Zr2Si (I4/mcm) / DFT-PBEsol (remark: not checked against measurements) / Schottky defect formation energy per formula unit, non-interacting defects 10.20 eV / energy to form two complementary antisites, unbound and far apart 5.49 eV / Zr Frenkel pair formation energy for well-separated defects 9.75 eV / Si Frenkel pair formation energy for well-separated defects 6.33 eV
a-SiO2 with a surface OH coverage of 4.1 per nm², reaction benzotriazole → C6H4N3* + H* (by N-H scission, opening one of the surface's Si-O bonds), 1.45 nm² supercell / r²SCAN+rVV10 (remark: one patch of a glass that a learned potential made; the slab has a lower form) / length of the new H-O bond in the product 0.98 Å / length of the new N-Si bond in the product 1.81 Å